crystal, space group, case, method, remark, result
tetragonal ScAg2Sb, P4/mmm, "hafnium dopant on a scandium site, sublattice concentration 1/8", r²SCAN, -, a-axis lattice constant 4.105 Å; c lattice constant 4.796 Å; average distance from the dopant site to its 12 nearest neighbors 3.066 Å; volumetric strain based on volume per atom -0.309 %
tetragonal Rb2LaNb2O7Cl, P4/mmm, "nitrogen dopant on an oxygen site (6-fold site), 7.14% N substitution", AM05, "doubtful: differences from other cells or methods may come from unequal k-meshes, smearings or other settings", maximum local spin moment 0.536 Bohr magnetons
orthorhombic Ru2PtAl3, Cmmm, "neutral nitrogen interstitial, supercell of 24 atoms", HSE06, -, density of states within about 0.4 eV of the Fermi energy 0.113 states/eV per atom
tetragonal CaNi2Cu4(101), I4/mmm, d_slab = 11.3 Å, N12, doubtful: it includes the strain energy of another functional's geometry, surface energy per unit area 1.6 J/m²
Cs2SnCl2At2, I4/mmm, "F substituting for Cl, 1 in 10", PET-MAD-S 1.6 (machine-learned potential), -, energy of substitution -1.4 eV
Sn3Ge5C2, Imm2, -, PBEsol, -, density of states within about 0.4 eV of the Fermi energy 0.220 states/eV per atom
orthorhombic RbHS, Cmcm, "neutral sulfur self-interstitial, vs. pure elements, 24 atoms/cell", LAK, doubtful: it includes the strain energy of another functional's geometry, defect formation enthalpy ΔH_f 0.4 eV
trigonal Au2Zn3(0001), P-3m1, d_slab = 10.6 Å, HSE06, doubtful, density of states within about 0.2 eV of the Fermi energy 0.281 states/eV per atom